Computed values

Crystal & Space group & System & Method & Remark & Result \\
\hline
ScTaFeCo & P4mm & neutral Co_Ta, relative to the pure elements, supercell of 32 atoms & SevenNet-l3i5 (machine-learned potential) & - & E_f 1.18 eV \\
Hf2TiVO8 & Pm & F_O (site 3 of 8), 1 out of 16 & r2SCAN & doubtful: it includes the strain energy of another functional's geometry & energy of substitution -0.20 eV \\
CsGaSe3 & P21/c & (0 1 0) slab, t_film = 6.4 Å & LDA & - & E_vac − E_CBM 2.61 eV \\
SnGe3 & R3m & - & PBEsol & - & cell volume per atom 25.8 Å^3/atom \\
KLi4NbO5 & P-1 & - & HSE06 & - & calculated largest energy gap near the Fermi level 5.611 eV; calculated HOMO-LUMO energy gap ΔE_HL 5.611 eV \\
In5N4As & Imm2 & (1 0 0) slab, t_film = 5.5 Å & PBE & - & average nearest-neighbour interatomic distance 2.180 Å; film thickness measured between the outermost atomic centers 4.938 Å; smallest interatomic separation 2.099 Å \\
B20 CoSi & P213 & neutral C interstitial, 32-atom cell & PBEsol & - & largest displacement of a host atom 0.129 Å \\
HfVSe4 & P2/m & ultrathin sheet, 1-layer-thick film & PET-OMat-S (machine-learned potential) & doubtful: it includes the strain energy of another functional's geometry & ΔE_f -0.96 eV per atom \\
Ti2MoAl & Fm-3m & (1 1 0) slab, t_film = 8.9 Å & PBE & doubtful: it includes the strain energy of another functional's geometry & surface formation energy 2.05 J/m^2 \\
HfSnGe3SiN8 & Pm & - & PBE & - & cell volume per atom 13.7 Å^3/atom \\
In3AlN4 & P3m1 & - & HSE06@PBE & - & calculated lowest direct bandgap 1.227 eV \\
Ni3CuAl4 & R-3m & - & PBE & - & density of states within about 0.4 eV of the Fermi energy 0.332 states/eV per atom \\
Ga3AlAs2N2 & Pm & - & PBE & doubtful: it includes the strain energy of another functional's geometry & energy relative to the composition-weighted average of Ga3AlN4 and Ga3AlAs4 in their Pm forms 226.4 meV per atom \\
CaCdC2O6 & P21/c & - & MACE-MPA-0 (machine-learned potential) & - & modulus of rigidity (Hill average) 27.62 GPa; E_Hill 73.86 GPa; max. Γ phonon freq. (computed cell) 1492 cm^-1; isotropic Poisson ratio (VRH) 0.337; aggregate compressional wave velocity V_P 5.608 km/s; speed of sound (shear waves, polycrystal) 2.781 km/s \\
MoO2 & - & film, in (100) orientation,, slab thickness of about 9 Å & PBEsol & - & E_vac − E_F 4.56 eV \\
Sc2OSSe & P63mc & (11-20) slab, t_film = 7.1 Å & PBEsol & - & E_vac − E_VBM 5.06 eV \\